{"formula": "B2 W₀.₅Mo₀.₅", "case": "under an applied pressure of 6 GPa", "xc": "WC", "remark": "doubtful: it includes the strain energy of another functional's geometry", "enthalpy relative to the CuPt type structure [meV/atom]": -421.9}
{"formula": "NiPt", "sg": "#221", "case": "under an applied pressure of 1.5 GPa", "xc": "GGA-PBE", "remark": "doubtful: it includes the strain energy of another functional's geometry", "enthalpy relative to the CuPt type structure [meV/atom]": 41.22}